Computed values

## Ir2TeSeF2 (P3m1), P3m1 order with 25% unlike pairs
PET-OMAD-S (machine-learned potential) results
remark: doubtful: it includes the strain energy of another functional's geometry
relative energy taking the P3m1 atomic ordering with 50% unlike-species pairs as zero: 362.6 meV/atom